Computed values

We ran vdW-DF2 on IrRh2Pt12 (I4/m) and found that its density of states within about 0.4 eV of the Fermi level is 1.778 states/eV per atom and its energy of mixing from RhPt4 and IrPt4 in the I4/m structure is -1.347 meV/atom.